Calculated properties

Task: estimate the transition-state theory on rev-vdW-DF2//r2SCAN+rVV10 result for the reaction Mo(C6H6)* + H2 → Mo(H2)* + C6H6 (with the co-reactant's H-H bond parted) on amorphous Si3N4 with 4.3 NH2 and 4.3 NH per nm², carrying the product of Mo(C6H6)2 → Mo(C6H6)* + C6H6 (lateral cell area 1.16 nm², under 10 Pa of gas) (remark: not checked against measurements; a higher saddle may lie on the way; a lower path may exist; a structure isn't fully relaxed; includes a rearrangement of the surface; its edge-sharing tetrahedra may be unusually reactive; its electronic state is in doubt; one patch of a glass that a learned potential made; the adsorbed molecule has a nearly broken bond; the adsorbed product is no minimum; the precursor's own reaction is doubtful; the products lie above the transition state; the saddle may be that of another motion; the slab has a lower form; with estimated vibrations).
Answer: log10 of the site-normalised net rate (s⁻¹) at 150 °C, parallel reactions not considered -21.8, log10 of the site-normalised net rate (s⁻¹) at 250 °C, parallel reactions not considered -17.2, log10 of the site-normalised net rate (s⁻¹) at 350 °C, parallel reactions not considered -14.1 and log10 of the site-normalised net rate (s⁻¹) at 450 °C, parallel reactions not considered -11.9

Task: estimate the ωB97M-V/C-PCM//B3LYP-D4 result for the wet chemical oxidation of the Ge-Si bond in SiGe (cluster model Ge(SiH$_3$)(OH)$_2$-SiH$_3$) by HO$_2$⁻ in water (extra explicit H2O: 2, etchant: 1 mol/L, reaction type: multistep oxidation) (remark: this method missed its lab check).
Answer: G(reactant complex) − G(separated reactants) at 25 °C 14.6 kJ mol⁻¹, G(TS1) − G(separated reactants) for Ge–O formation at 25 °C 17.5 kJ mol⁻¹, G(first intermediate, adduct) − G(separated reactants) at 25 °C 5.1 kJ mol⁻¹, Gibbs energy of the second transition state relative to the separated reactants (Si-O forms and Ge-O breaks, 25 °C) 23.2 kJ/mol, Gibbs energy of the second intermediate relative to the separated reactants (with the bond whole, 25 °C) -12.3 kJ/mol and G$_{rel}$ of the 3rd TS (Ge-Si bond-breaking step, T = 25 °C, zero at isolated reactants) 6.8 kJ mol⁻¹

Task: estimate the r2SCAN+rVV10 result for a single Ta adatom at a B step (with a triangular microfacet) of Cu(111) (remark: the adatom is metastable, as it's lower once it enters or rearranges the surface; functionals disagree on its spin).
Answer: distance to the nearest Cu atom at the step's foot 2.46 angstrom, Bader partial charge at the base of the step 0.85 e and Hirshfeld local magnetic moment magnitude at the bottom of the step 1.05 Bohr magnetons

Task: estimate the LAK on r2SCAN geometries result for an O atom (bonded to 1 In and 2 Ga; 2.49 Å from the defect) at interstitial H (charge -1; as H on metal; nearest metals Zn at 1.6 Å, In at 2.1 Å, Zn at 2.1 Å, Ga at 3.0 Å and In at 3.2 Å) in low-density amorphous structure of InGaZnO$_4$ at 4.75 grams per cubic centimetre (remark: such values missed their lab check; a learned potential made the glass; usually not the lowest form at this charge).
Answer: nuclear quadrupole coupling constant C_Q of ¹⁷O 4.47 MHz

Task: estimate the DFT (PBEsol) result for W impurity at the coincidence-matched Cu(111)/Ta(110) (bcc) heterointerface (one impurity atom per 0.78 nm², near-coincidence match of 14:10 surface cells, in-plane rotation 10.2°, misfit accommodated by straining the tantalum 3.1% and -2.7%) (remark: the same calculation in r2SCAN missed its lab check; an idealized interface, with no sites tried inside the Ta; the conductor would break within itself first).
Answer: free-surface minus interface segregation energy per solute atom (Rice-Wang, negative = embrittling), with the solute on the Ta fracture surface 1.14 eV

Task: estimate the scalar-relativistic CCSD(T) result for the He + Zr system (two neutral atoms in free space) (state: lowest found, energy reference: free atoms) (remark: not checked against measurements).
Answer: interaction energy at a separation of 0.07 Å 9537.7 eV, interaction energy at a separation of 0.1 Å 5580.3 eV, interaction energy at a separation of 0.125 Å 3870.4 eV, interaction energy at a separation of 0.15 Å 2805.5 eV, interaction energy at a separation of 0.2 Å 1626.7 eV and interaction energy at a separation of 0.25 Å 1047.6 eV

Q: What does r2SCAN+rVV10//rev-vdW-DF2 give for BHN(C(CH$_3$)(NCH$_3$))(CH$_3$)* + H* formation from BH$_2$N(C(CH$_3$)(NCH$_3$))(CH$_3$)* on a (111)-oriented Rh surface (remark: not checked against measurements; the slab's lower magnetic state isn't used)?
A: The energy of reaction with all species adsorbed separately is -0.24 eV.

Q: What does RPBE give for Cl substituting for Ru at the Σ7 (321)[-111] symmetric tilt grain boundary in CsCl-type RuAl (one solute atom per 1.00 nm²) (remark: not checked against measurements)?
A: The Rice-Wang change in cleavage work per impurity atom (negative when embrittling), impurity left in place on cleavage is -2.94 eV.

Q: What does r2SCAN + Boltzmann transport with a constant relaxation time give for LaCu$_2$Si$_2$ (space group I4/mmm) (relaxed using the r2SCAN functional) (remark: this method missed its lab check on Hall coefficients for a constant mean free path)?
A: The 295 K ordinary Hall coeff. (low field, B along a, − for electrons, + for holes) is 3.18 ×10⁻¹⁰ m³/C, the ordinary Hall resistivity per unit field ρ$_H$/B at 295 K for weak B along c (negative for electron-like conduction) is 1.08 ×10⁻¹⁰ m³/C and the 295 K ordinary Hall coeff. (low field, avg. over directions, − for electrons, + for holes) is 2.48 ×10⁻¹⁰ m³/C.

Q: What does LAK ΔSCF on r2SCAN geometries give for a metal with a share of the trapped electrons at an O vacancy (charge 0) in amorphous oxide of In and Zn in the atomic ratio 5:1 (remark: not checked against measurements; a learned potential made the glass; most sites may ionize in a larger cell; some sites aren't minima in HSE06; some sites include a lasting rearrangement of the glass)?
A: The average In 3d binding energy shift of the 4 In atoms coordinated by 5 O, with respect to the In average in the defect-free film is -0.46 eV.

Task: estimate the HSE06 ΔSCF on r2SCAN+rVV10 geometries result for an N atom (bonded to 2 C, and to Hf of the surface) of intact adsorbed imidazole on hydroxylated m-HfO$_2$(-111) with terminal and bridging OH coverages of 2.3 and 2.3 nm⁻² (adsorbed at a surface density of 0.76 × 10¹⁴ per cm²) (remark: not checked against measurements).
Answer: core-level N 1s binding-energy shift (relative to N bonded to 2 C in gaseous imidazole) 0.77 eV

Q: What does HSE06-D3(BJ)//r2SCAN+rVV10 give for the reaction Ga* + Htfac(g) → Ga(tfac)* + H* (on O) (tfac = trifluoroacetylacetonate) at a top Ga atom (originally bonded to 3 O) on pristine β-Ga$_2$O$_3$(010) (simulation cell with a 1.37 nm² cross-section parallel to the surface) (remark: not checked against measurements; the surface is metastable, as it has a lower form)?
A: The ΔE of ligand uptake is -3.20 eV.

Q: What does r2SCAN meta-GGA give for tin on a nitrogen site at an I2-type (0001) stacking fault in AlN (space group P6$_3$mc) (q = -1) (remark: not checked against measurements)?
A: The dopant segregation energy at the site closest to the fault plane, taken from the side of the polar fault with the lower dopant energy, negative values meaning segregation is favored is -0.137 eV and the dopant segregation energy at the most favorable site near the fault, taken from the side of the polar fault with the lower dopant energy, negative values meaning segregation is favored is -0.173 eV.

Q: What does rev-vdW-DF2//PBE0-D3(BJ) give for the gas-phase reaction cyclo[C(CH(CH3)2)CH2CH2CH(CH3)CH2CH] → cyclo[C(CHCH3)CH2CH2CH(CH3)CH2CH] + CH3?
A: The Δ$_r$H(298 K) is 297.0 kJ mol⁻¹.

Task: estimate the r2SCAN on r2SCAN+rVV10 geometries result for a free-standing (0001) film of 4 cation layers cut from wurtzite (P63mc) ZnO (2×2 cell, with 2 × (OH⁻ added on the positive face and H⁺ added on the negative face) per 36 Å² cell) (remark: not checked against measurements; sensitive to the arrangement of H).
Answer: electron potential energy in vacuum outside the positive polar surface minus that outside the negative one -0.74 eV

Q: What does r2SCAN meta-GGA give for a freestanding 0.48-nm-thick (100)-oriented thin film of W (space group Im-3m) (thickness of 3 atomic planes) (remark: magnetic here, unlike the bulk, perhaps spuriously)?
A: The optimized spacing between layers 1 and 2, counted from the top surface is 1.431 angstrom and the optimized spacing between layers 2 and 3, counted from the top surface is 1.431 angstrom.

Q: What does RPBE//rev-vdW-DF2 give for *SiCl$_2$I → *SiCl$_2$ + *I on the Ni/Si-terminated NiSi(111) facet (remark: not checked against measurements)?
A: The energy of reaction with all species adsorbed separately is -0.73 eV.

Task: estimate the r2SCAN-D4/SMD//B3LYP-D4 result for aqueous-phase rupture of the Si–O linkage by the HF$_2$⁻ ion in gallium silicate modeled as the cluster Si(OH)$_3$-OGa(OH)$_2$(H$_2$O) (3 extra explicit H2O, [etchant] = 1 M, associative pathway) (remark: this method missed its lab check; the metal has fewer neighbors than in many solids, so may react far more easily than its film; the metal may hold too few waters; forms with a further bridge, which can be much lower, were left out).
Answer: Δ‡G at 25 °C (greatest increase from the reactants or any preceding local minimum) 44.4 kJ mol⁻¹ and base-10 logarithm of the per-bond Eyring rate in s⁻¹ at 25 °C and an etchant concentration of 1 mol L⁻¹ 5.0

Q: What does rev-vdW-DF2//r2SCAN+rVV10 give for tetrakis(ethylmethylamido)hafnium adsorbed on a full inhibitor layer of aniline (bound by aniline → C6H6N* + ½ H2; 1.9 per nm²), less one molecule per cell, on clean Ru(0001) surface (cell footprint 1.57 nm²) (remark: not checked against measurements)?
A: The molecular ΔE$_{ads}$ (negative for binding) is -2.33 eV.

Q: What does r2SCAN + T-matrix and Boltzmann transport give for a substitutional W dopant (WGe) in diamond-cubic Ge (space group Fd-3m) (neutral charge state, spin moment 2 μ$_B$, defect density 1×10²⁰ cm⁻³, within the RTA at 300 K) (remark: this method missed its lab check; leaves out scattering by the defect's spin or reorientation)?
A: The frequency below which phonons contribute 50% of κ$_L$ is 1.1 THz and the phonon mean free path Λ corresponding to a normalized cumulative thermal conductivity of 50% is 580 nm.

Task: estimate the r2SCAN meta-GGA result for Hf replacing La (HfLa) in A-La$_2$O$_3$ (remark: this charge state isn't settled).
Answer: nearest-neighbor Hf-O distance (charge state +1) 2.12 angstrom, hafnium displacement from the lattice site in the +1 charge state 0.21 angstrom, nearest-neighbor Hf-O distance (charge state -1) 2.02 angstrom and hafnium displacement from the lattice site in the -1 charge state 0.69 angstrom

Task: estimate the r2SCAN meta-GGA result for the coherent twin interface on the (111) plane in InP (space group F-43m) (rotation twin, stretched 3% perpendicular to the twin plane, work against the corresponding constant stress counted) (remark: not checked against measurements).
Answer: fault energy per unit area 7.0 mJ/m²

Task: estimate the harmonic transition-state theory on rev-vdW-DF2 result for decomposition of surface-bound SiF$_2$CH$_3$ to SiFCH$_3$* and F* on Ru/Si-terminated CsCl-type RuSi (110) (remark: this method missed its lab check on barriers).
Answer: log10(k$_f$/s⁻¹) at 200 °C 4.7, log10(k$_f$/s⁻¹) at 300 °C 6.1, log10(k$_f$/s⁻¹) at 400 °C 7.1 and log10 of the reverse reaction rate per site in s⁻¹ at unit coverages and 300 °C 10.8

Q: What does r2SCAN-D4//ωB97X-D3(BJ) give for gaseous IrCp(PF3) (name: (cyclopentadienyl)(trifluorophosphine)iridium) (remark: not checked against measurements)?
A: The VDE of the anion is 2.06 eV.